Calculated properties

r2SCAN+rVV10 run on Zr2ThCaSb2 (No. 51) finished: D_calc = 7.21 g cm⁻³, energy relative to the most stable decomposition products = 75 meV/atom, E_coh per atom = 5.15 eV/atom, density of states at the Fermi energy = 0.54 per eV per atom
r2SCAN+rVV10 run on Th2H3N3 (No. 8) finished: D_calc = 8.49 g cm⁻³, E_coh per atom = 5.38 eV/atom
r2SCAN+rVV10 run on LaCuS2 (P21/c) finished: D_calc = 5.42 g cm⁻³, E_coh per atom = 5.34 eV/atom; vs measured: density 5.3 g/cm³ (monoclinic, single crystal, X-ray density)
DFT-LDA run on Os2IrB2 (I4/mmm) finished: D_calc = 18.18 g cm⁻³, density of states at the Fermi energy = 0.51 per eV per atom
r2SCAN+rVV10 run on NaCsS2 (No. 194) finished: D_calc = 2.97 g cm⁻³, energy relative to the most stable decomposition products = 67 meV/atom, E_coh per atom = 3.06 eV/atom
r²SCAN run on Co4HfBaSi4 (No. 123) finished: D_calc = 7.02 g cm⁻³, energy relative to the most stable decomposition products = 50 meV/atom, E_coh per atom = 5.11 eV/atom, density of states at the Fermi energy = 0.50 per eV per atom
r²SCAN run on La2Rh2Pb (P4/mbm) finished: D_calc = 9.66 g cm⁻³, energy relative to the most stable decomposition products = 15 meV/atom, E_coh per atom = 5.08 eV/atom, density of states at the Fermi energy = 0.54 per eV per atom
r2SCAN+rVV10 run on PaCsO3 (No. 227) finished: D_calc = 6.90 g cm⁻³, E_coh per atom = 6.58 eV/atom
r²SCAN run on CaBaRb2F6 (No. 4) finished: D_calc = 3.81 g cm⁻³, E_coh per atom = 4.73 eV/atom
r²SCAN run on Al2NaF7 (No. 74) finished: D_calc = 2.90 g cm⁻³, energy relative to the most stable decomposition products = 16 meV/atom, E_coh per atom = 5.14 eV/atom
r2SCAN+rVV10 run on Ca3PI3 (Pm-3m) finished: D_calc = 3.81 g cm⁻³, energy relative to the most stable decomposition products = 120 meV/atom, E_coh per atom = 3.72 eV/atom
r²SCAN run on Os4CeP3 (No. 123) finished: D_calc = 13.24 g cm⁻³, energy relative to the most stable decomposition products = 146 meV/atom, E_coh per atom = 6.35 eV/atom, density of states at the Fermi energy = 0.37 per eV per atom
r²SCAN run on LaBa2SbO6 (No. 148) finished: D_calc = 6.49 g cm⁻³, energy relative to the most stable decomposition products = -78 meV/atom, E_coh per atom = 5.62 eV/atom
r²SCAN run on NpBi2 (Cmmm) finished: D_calc = 11.82 g cm⁻³, energy relative to the most stable decomposition products = 20 meV/atom, E_coh per atom = 3.47 eV/atom, density of states at the Fermi energy = 0.52 per eV per atom
r2SCAN+rVV10 run on Th3BiO5 (No. 129) finished: D_calc = 10.66 g cm⁻³, energy relative to the most stable decomposition products = 56 meV/atom, E_coh per atom = 7.58 eV/atom, density of states at the Fermi energy = 0.14 per eV per atom
r2SCAN+rVV10 run on WOSe3 (No. 15) finished: D_calc = 5.79 g cm⁻³, E_coh per atom = 4.49 eV/atom
r2SCAN+rVV10 run on Mg2GaSbO6 (R3) finished: D_calc = 5.42 g cm⁻³, E_coh per atom = 5.01 eV/atom
r²SCAN run on NiY2BaO5 (No. 127) finished: D_calc = 6.38 g cm⁻³, energy relative to the most stable decomposition products = 1 meV/atom, E_coh per atom = 6.30 eV/atom
r²SCAN run on Na2HfF6 (P-1) finished: D_calc = 4.89 g cm⁻³, E_coh per atom = 5.19 eV/atom
r2SCAN+rVV10 run on Bi2PbPt2Sb (No. 6) finished: D_calc = 12.36 g cm⁻³, energy relative to the most stable decomposition products = 14 meV/atom, E_coh per atom = 4.18 eV/atom, density of states at the Fermi energy = 0.28 per eV per atom
r²SCAN run on CaIF (No. 129) finished: D_calc = 4.12 g cm⁻³, energy relative to the most stable decomposition products = -1 meV/atom, E_coh per atom = 4.46 eV/atom
r2SCAN+rVV10 run on YH3 (No. 194) finished: D_calc = 4.00 g cm⁻³, energy relative to the most stable decomposition products = 9 meV/atom, E_coh per atom = 3.57 eV/atom, density of states at the Fermi energy = 0.02 per eV per atom; vs measured: YH3 (hexagonal close-packed): density 3.946 g/cm³ (X-ray density)
GGA-PBE run on ZnBaSi (No. 194) finished: D_calc = 4.71 g cm⁻³, energy relative to the most stable decomposition products = -41 meV/atom, E_coh per atom = 2.91 eV/atom, density of states at the Fermi energy = 0.28 per eV per atom
r2SCAN+rVV10 run on C15 Laves phase BaPd2 (Fd-3m) finished: D_calc = 9.23 g cm⁻³, energy relative to the most stable decomposition products = -90 meV/atom, E_coh per atom = 4.36 eV/atom, density of states at the Fermi energy = 0.17 per eV per atom
r2SCAN+rVV10 run on Pb6I3Br11 (No. 12) finished: D_calc = 6.10 g cm⁻³, energy relative to the most stable decomposition products = 35 meV/atom, E_coh per atom = 2.85 eV/atom
r²SCAN run on Li2Al3AsO8 (R-3m) finished: D_calc = 3.86 g cm⁻³, energy relative to the most stable decomposition products = 35 meV/atom, E_coh per atom = 5.47 eV/atom
r²SCAN run on Ba2ZnTeO6 (Fm-3m) finished: D_calc = 6.92 g cm⁻³, energy relative to the most stable decomposition products = -42 meV/atom, E_coh per atom = 4.69 eV/atom
r2SCAN+rVV10 run on CaBiO2Cl (Cmcm) finished: D_calc = 5.78 g cm⁻³, energy relative to the most stable decomposition products = 16 meV/atom, E_coh per atom = 4.63 eV/atom
r²SCAN run on Be2ZnS3 (No. 44) finished: D_calc = 3.11 g cm⁻³, energy relative to the most stable decomposition products = 17 meV/atom, E_coh per atom = 4.11 eV/atom
r²SCAN run on Ge2SiO6 (No. 5) finished: D_calc = 3.76 g cm⁻³, energy relative to the most stable decomposition products = 48 meV/atom, E_coh per atom = 5.45 eV/atom
r2SCAN+U run on Mn7SiO12 (I41/acd) finished: D_calc = 4.78 g cm⁻³, energy relative to the most stable decomposition products = -27 meV/atom; vs measured: density 4.8 g/cm³ (braunite)
r2SCAN+rVV10 run on K3CsSe4 (No. 5) finished: D_calc = 3.30 g cm⁻³, energy relative to the most stable decomposition products = 40 meV/atom, E_coh per atom = 2.88 eV/atom